r2SCAN meta-GGA gives tetragonal K2AlInTe4 [I-42m] an average electron effective mass of 0.36 m₀.
DFT (PBEsol) gives trigonal CrMn3Te4(10-10) surface [P-3m1] (slab thickness = 10.7 Å) (remark: not the ground state; doubtful) a magnetic moment of 1.89 μ_B/atom.
SevenNet-0 (machine-learned potential) predicts that Na5Li3HfO6 [R3] has a mean atomic volume of 12.2 Å³/atom.
DFT-LDA predicts that LaNdO3 [P3m1] has a mean atomic volume of 14.9 Å³/atom.
SevenNet-0 (machine-learned potential) predicts that PbSc2SnO6 [R3] has a B0 of 133 GPa.
DFT (PBEsol) gives orthorhombic ordered Hf0.5Zr0.5O2(010) surface [Cmmm] (slab thickness = 3.5 Å) a WF of 5.44 eV.
SevenNet-l3i5 (machine-learned potential) gives a neutral Au antisite on the Cu site (AuCu) in cubic YAuCu4 [F-43m] (24-atom simulation cell, with respect to the elemental phases) a ΔEf of -0.26 eV.
DFT-LDA gives a P-for-O substitution (PO) in cubic CdO [Fm-3m] (1 out of 16) (remark: doubtful: it includes the strain energy of another functional's geometry) a ΔE_sub of 4.34 eV.
DFT (PBEsol) predicts that a Bi-for-Sn substitution (BiSn) (site 1 of 2) in trigonal K2SnGeSb2 [P3m1] (1 out of 8) (remark: doubtful: the moment doesn't fit the electron count, so bands are partly filled on this k-mesh) has a total magnetic moment per cell of 0.704 Bohr magnetons and a largest local spin magnetic moment μ_spin of 0.042 Bohr magnetons.
DFT-LDA gives rhombohedral BaPtZnGa(11-20) surface [R3m] (slab thickness = 8.8 Å) (remark: doubtful: it includes the strain energy of another functional's geometry) a γ_surf of 1.14 J m⁻².
DFT-LDA gives beta-Si3N4(0001) surface [P63/m] (slab thickness = 5.8 Å) an ionisation energy of 6.35 eV.
DFT (PBEsol) predicts that a neutral Co antisite on the Si site (CoSi) in B20 CoSi [P213] (supercell of 32 atoms) (remark: doubtful: the moment doesn't fit the electron count, so bands are partly filled on this k-mesh) has a total magnetic moment per cell of 4.305 Bohr magnetons and a largest local spin magnetic moment μ_spin of 1.702 Bohr magnetons.